DFT results

DFT-r2SCAN gives SnCr4S8 [F-43m] (temperature: 600 K) a lattice thermal conductivity (kL) of 6.6 W/m·K, an isotopically pure lattice thermal conductivity of 6.6 W/m·K, a κL at 100 nm grain size of 3.8 W/m·K, a phononic thermal diffusivity of 3.2 mm²/s, an isochoric heat capacity per unit volume of 2.04 MJ/(m³ K) and a heat-capacity-weighted anharmonic phonon linewidth as a percentage of frequency of 1.4.